First-principles data

With rev-vdW-DF2, we obtain for the surface reaction CH3OH_ads → CH2OH_ads + H_ads on Ru(0001) with 2.9 × 10¹⁴ cm⁻² of preadsorbed CH2CHCH2 (slab cell with a surface area of 1.02 nm²) a carbon-hydrogen distance in the activated complex (bond being broken) of 1.48 Å, a magnitude of the TS imaginary frequency with the slab atoms held fixed of 965 1/cm, a transition-state net Bader charge of the adsorbate of -0.20 e and a zero-point vibrational energy correction to the forward reaction barrier of -0.14 eV. With rev-vdW-DF2, we obtain for the surface reaction CH3CH2OH_ads → CH3CHOH_ads + H_ads on Ir(111) with 7.8 × 10¹⁴ cm⁻² of preadsorbed CO (slab cell with a surface area of 1.03 nm²) (remark: the layer rearranges into a higher form than its reference, and a lower one may exist) a carbon-hydrogen distance in the activated complex (bond being broken) of 1.52 Å, a magnitude of the TS imaginary frequency with the slab atoms held fixed of 868 1/cm, a transition-state net Bader charge of the adsorbate of 0.12 e and a zero-point vibrational energy correction to the forward reaction barrier of -0.17 eV. Calculations on the reaction Mo((CH3)3CN)2Cl2* → Mo(CH3C(CH2)(CH3)N)((CH3)3CN)Cl2* + H* on Mo(110) precovered with 3.4 C2H5 per nm² (slab cell with a surface area of 1.75 nm²) with rev-vdW-DF2 yield a carbon-hydrogen distance in the activated complex (bond being broken) of 1.52 Å, a magnitude of the TS imaginary frequency with the slab atoms held fixed of 1038 1/cm, a transition-state net Bader charge of the adsorbate of -2.42 e and a zero-point vibrational energy correction to the forward reaction barrier of -0.17 eV. With rev-vdW-DF2, we obtain for the dissociation of adsorbed CH2C(O)CHC(O)O into adsorbed CHC(O)CHC(O)O and H on Rh(100) a carbon-hydrogen distance in the activated complex (bond being broken) of 1.61 Å, a magnitude of the TS imaginary frequency with the slab atoms held fixed of 804 1/cm, a transition-state net Bader charge of the adsorbate of -1.17 e and a zero-point vibrational energy correction to the forward reaction barrier of -0.16 eV.